First-principles data

ordered Mo₀.₅W₀.₅N₂ in P6̄m2 (superlattice, 1/1 stacking) was studied in DSH, where its theoretical band gap equals 1.29 eV.
Ca₂AgN in Cmcm was studied in HSE03, where its theoretical band gap equals 0.00 eV.
Within DFT-HSE06, MgZnPN₃ in Cm (superlattice, 2/2 stacking) is found to have a theoretical band gap of 4.44 eV.
Within DFT-HSE06, Ta3Nb3Pt2 in R32 (1 + 1 superlattice) is found to have a theoretical band gap of 0.00 eV.
sphalerite (ZnS) was studied in DFT-HSE06, where its theoretical band gap equals 3.28 eV. As measured, it has a band gap of 3.66 eV (zincblende, 300 K, direct).
Li4SiGeTe6 in Pmm2 (2 + 2 superlattice) was studied in optB86b-vdW, where its theoretical band gap equals 0.00 eV.
Nb₂Pd in I4/mcm was studied in DFT-PBEsol, where its theoretical band gap equals 0.00 eV.
SiSe2 in Ibam was studied in HSE06+D3, where its theoretical band gap equals 2.94 eV. Experiment gives SiSe2 (phase not stated) a band gap of 2.4 eV.
Within DFT-HSE06, Nb₂IrPtSi₂ in P2₁/c (superlattice, 2/2 stacking) is found to have a theoretical band gap of 0.00 eV.
ErPS₄ in I4₁/amd was studied in PBEsol+U, where its theoretical band gap equals 0.24 eV.
NbCuNi in Imma (superlattice, 1/1 stacking) was studied in DFT (LDA), where its theoretical band gap equals 0.00 eV.
ordered ZrSi₀.₅Ge₁.₅ in Amm2 was studied in DFT-HSE06, where its theoretical band gap equals 0.00 eV.
Sc₄AuCu₂Cd in R3̄m was studied in r²SCAN+D3(BJ), where its theoretical band gap equals 0.00 eV.
Within evGW0@r²SCAN, LaYTa₂O₈ in Cm (superlattice, 1/1 stacking) is found to have a theoretical band gap of 5.53 eV.
Within DFT-HSE06, Ag₂SnP₂ in P3̄m1 is found to have a theoretical band gap of 0.00 eV.
Within DFT-HSE06, MgAl₂Se₄ in I4̄ is found to have a theoretical band gap of 3.73 eV.